- a-SiO$_2$ slab carrying 1.4 free OH per nm² of surface, etch step (*O)3SiF + HF(g) → (*O)2SiF2 + *OH (HF breaking the Si-O back bond), at the Si that starts bonded to F at 1.58, O at 1.62, O at 1.64 and O at 1.66 Å, whose 1.66 Å bond breaks, 1.45 nm² cell: HSE06-D3(BJ)//r²SCAN+rVV10 (remark: not checked against measurements; one patch of a glass that a learned potential made; one site of one small amorphous model; the surface is metastable, as it has a lower form) pre-reaction adsorption energy (negative = favorable) -0.40 eV, product energy relative to the separated reactants -1.88 eV, ΔE$_{rxn}$ (separated reactants → product, best site found) -1.93 eV
- amorphous InGaZnO4 (cooled at 270 K/ps), Ga atom (bonded to 4 O; 3.13 Å from the defect) at interstitial H (charge +1; as a hydroxyl; nearest metals Ga at 2.4 Å, In at 2.6 Å, In at 2.8 Å, Zn at 2.9 Å and Ga at 3.1 Å): LAK on r²SCAN geometries (remark: such values missed their lab check; a learned potential made the glass) NQCC C_Q for Ga-71 28.9 MHz